## Ca⁺ production in the gas phase through e⁻ + CaH → Ca⁺ + H + 2e⁻
B2GP-PLYP-D3(BJ)//ωB97X-D3(BJ) results
remark: not checked against measurements
thermochemical threshold at 0 K: 7.58 eV